Calculated properties

Sn4S4Se3Te (space group Cm), Bi substituting for Sn (site 3 of 3), 1 in 8 / DFT (r2SCAN) / unit-cell edge length a: 13.54 Å / cell parameter along the b axis: 7.563 Å / unit cell dimension c: 7.783 Å / mean dopant–neighbour distance over the 6 closest atoms: 2.889 Å / change in average atomic volume: 1.964 %
Pd6Ag5Sn (space group P2/m), neutral Pd-on-Ag antisite (next to 4 Ag and 8 Pd), 24-atom cell / DFT (r2SCAN) / mean outward NN displacement Δr around the defect: -0.016 Å / largest host-atom relaxation distance: 0.027 Å
ordered Na₀.₂₅Li₀.₇₅N₃ (space group C2/m) / HSE06+BSE / binding energy of the first direct exciton: 2.830 eV
Mn4CoPd2Ni (space group I4/mmm) / PBEsol+DMFT / long-time d-shell moment in the paramagnet (maximum over sites): 3.742 μB / maximum equal-time d-shell moment: 3.855 μB
CsRbHgTe (space group F-43m), As substituting for Te, 1 in 8 / DFT (LDA) / net μ_spin per cell: 1 μB
Au₅Cu₆Zn (space group Immm) / DFT (r2SCAN) / ΔEf: -0.07 eV per atom
AgCuIr₂Ni₁₂ (space group Cmmm) / DFT-PBEsol / atomic volume: 11.4 Å³/atom
Co₂Mo(10-10) surface (space group P6₃/mmc), 4.0 Å film / hybrid DFT (HSE06) / calculated band-gap energy: 0.00 eV
BaPb₄S₄Te (space group Imm2) / hybrid DFT (HSE06) (remark: doubtful: the cell and its end members may not have kept one structure) / mixing enthalpy with respect to Immm BaPb₄Te₅ and Immm BaPb₄S₅: 14.17 meV per atom
W2C (space group P-31m), (11-20) surface, 10.4 Å film / r2SCAN+SOC / vacuum work function: 3.86 eV [measured: W2C (phase not stated): work function = 3.8 eV]
AsCNbTa (space group P6₃mc), W_Ta center, 1 in 8 / DFT (r2SCAN) / DOS within ~0.4 eV of EF: 0.337 states/eV per atom
CHf₃N₂Nb(010) surface (space group Imm2), 4.5 Å film / r2SCAN+SOC / DOS within ~0.2 eV of EF: 0.417 states/eV per atom
rhombohedral polonium(11-20) surface, 11.9 Å film / DFT (LDA) (remark: doubtful) / calculated band-gap energy: 0.00 eV [measured: bulk Po (β, simple rhombohedral, R-3m): band gap = 0 eV (metallic, no gap)]
Ca2MnN3 (space group P-1), (001) surface, 11.5 Å film / hybrid DFT (HSE06) (remark: doubtful: it includes the strain energy of another functional's geometry) / surface energy σ: 0.96 J m⁻²
Mo₃Zn (space group Pm-3n), Cd_Zn center, 1 in 8 / r2SCAN+SOC / ΔE_sub: 1.35 eV
Li3AlGa2O6 (space group C2/m), neutral Al-on-Ga antisite, 36-atom cell, from the pure elements / SCAN (remark: doubtful: it includes the strain energy of another functional's geometry) / E_form: -3.15 eV
anti-ThCr2Si2-type BiGd₂O₂(100) surface, 7.7 Å film / hybrid DFT (HSE06) (remark: doubtful) / DOS within ~0.2 eV of EF: 0.134 states/eV per atom / electron spin polarization in an energy window around EF: 5.81 %
Si6C5Ge (space group C222), neutral Si-on-Ge antisite, 48-atom cell / evGW@r2SCAN / calculated largest energy gap near the Fermi level: 0.914 eV / calculated E_gap (HOMO-LUMO): 0.914 eV
Al₄CuTi (space group I4/mmm), Fe_Cu center, 1 in 4 / DFT (r2SCAN) / DOS within ~0.4 eV of EF: 0.706 states/eV per atom / electron spin polarization in an energy window around EF: -4.27 % / net μ_spin per cell: 2.586 μB / maximum spin magnetic moment on a single atom: 2.526 μB
CsH₂O₂P(100) surface (space group Pnma), 12.7 Å film / DFT-PBEsol / surface energy σ: 0.14 J m⁻²
AlCu₂InO₄ (space group Pmma), V_In⁰ center, 32-atom cell, from the pure elements / DFT-PBEsol / E_form: 5.27 eV
PdSn₃Sr (space group I4mm), Zr_Sr center, 1 in 5 / optB88-vdW (remark: doubtful: it includes the strain energy of another functional's geometry) / ΔE_sub: 2.91 eV
CaCuSb (space group P63/mmc), (11-20) surface, 4.4 Å film / DFT (r2SCAN) / valence band maximum below the vacuum level: 4.27 eV
Au₂Mg₄Sn (space group R-3m), In_Sn center, 1 in 4 / DFT-PBEsol / DOS within ~0.4 eV of EF: 0.342 states/eV per atom